Calculated properties

| Crystal | System | Theory | Remark | Result |
|---|---|---|---|---|
| CH2CHCH2 on N/Ti-terminated TiN(100) | - | rev-vdW-DF2 | this method missed its lab check | ΔE_form (ref. CH4(g) and H2(g)) 2.48 eV |
| CF3C(O)O adsorbed on Ir(111) with an O precoverage of 5.8 nm⁻² | 1.03 nm² surface supercell | RPBE//rev-vdW-DF2 | the same calculation in rev-vdW-DF2 missed its lab check on clean surfaces | energy of formation from H2O(g), CH4(g), HF(g) and H2(g) 5.35 eV; E_ads − E_ads(clean surface), positive if weaker 0.10 eV |